Calculated properties

PET-OMat-S (machine-learned potential) run on w-boron nitride (P63mc), (11-20) facet, d_slab = 6.4 Å finished: surface energy = 2.30 J/m2
DFT (PBEsol) run on Li4AuCuSb2 (R3m), (11-20) surface, 6.8 Å film finished: surface energy = 0.58 J/m2
DFT-LDA run on Ni2AsI (P-6m2), (11-20) surface, 7.5 Å film finished: surface energy = 0.67 J/m2
PBE0@PBE run on HfSnO4 (P21/c), (001) facet, d_slab = 10.8 Å finished: electron affinity = 3.72 eV